C₁₆H₂₈N₂O₁₆S₂ [P1̄, no. 2]
functional: r2SCAN+rVV10
V_zz at the N nucleus: 2.77 ×10²¹ V/m²
quadrupole asymmetry parameter for nitrogen: 0.09
unsigned quadrupole coupling constant (QCC) of N: 1.37 MHz
highest pure quadrupole resonance frequency of nitrogen: 1.06 MHz
V_zz at the S nucleus: -1.53 ×10²¹ V/m²
quadrupole asymmetry parameter for sulfur: 0.63

ScHf₂Zr₄Ti [P4/mmm, no. 123]
functional: DFT (r2SCAN)
absorption cross section per unit volume of a small sphere in water from 400 to 700 nm: 17 μm²/μm³
absorption cross section per unit volume of a small sphere in water from 700 to 1350 nm: 4.7 μm²/μm³

Ca2RuGaN [P4/mmm]
functional: DFT (r2SCAN)
average Bader charge of Ca: 1.35 e
average Bader charge of Ru: -0.27 e
average Bader charge of Ga: -0.99 e
average Bader charge of N: -1.45 e

Nb₂Ru₃Ir₃ [Pmmm, no. 47]
functional: DFT (r2SCAN)
cell volume per atom: 14.7 Å³ per atom

Cs4AgAuAs2 [C2/m]
functional: r2SCAN+rVV10 shifted to the HSE06 gap
index of refraction for b-polarized light (589 nm): 2.61
n(589 nm) at 44° from c: 3.47
refractive index at 589 nm for light polarized at 44° to a: 3.96

La2ScTiO6 [P21/c]
functional: r2SCAN+U
absolute difference between majority- and minority-spin VBM energies: 3.01 eV
width of the fully spin-polarized energy window above the CBM: 0.28 eV

Ag5Cr2F12 [C2/m]
functional: r2SCAN+U
highest spin moment in any atom-centred sphere: 2.37 μ_B

LaRhTeO6 [P-31c]
functional: DFT (r2SCAN)
electron band mass: 3.80 mₑ

ZnGe₂P [Pmm2, no. 25]
functional: DFT (r2SCAN)
ρλ product along the least favorable axis: 68.7 ×10⁻¹⁶ Ω m²

Li₈Sm₇Ge₁₀ [Cmmm, no. 65]
functional: DFT (r2SCAN)
mean Li Bader volume: 3.4 Å3
mean Sm Bader volume: 20.7 Å3
mean Ge Bader volume: 32.2 Å3

KEuPdO3 [C2/m]
functional: DFT (r2SCAN)
rigidity modulus: 46.0 GPa
Young's modulus E: 116 GPa
Poisson coefficient: 0.26
volumetric mass density: 6.28 g/cc
bulk modulus of elasticity: 70.7 GPa
universal anisotropy index A^U: 1.8

CsSrZnCl₅ [C2/c, no. 15]
functional: r2SCAN+rVV10 shifted to the HSE06 gap
direct absorption onset at α = 1 μm⁻¹: 6.24 eV
calculated absorption onset energy minus bandgap: 0.05 eV
direct absorption onset at α = 10 μm⁻¹: 6.90 eV
direct absorption coefficient at 589 nm: 0.00 per μm
photovoltaic efficiency limit of a 0.5 μm film from direct optical transitions: 0.0 %